First-principles data

Ca₂Pt₄SnZn₃ in P4̄m2, substitutional In impurity at the Zn site (In_Zn) (5-fold site), 1 of 12 replaced
functional: HSE
average DOS within approximately ±0.4 eV of the Fermi level: 0.290 states/eV per atom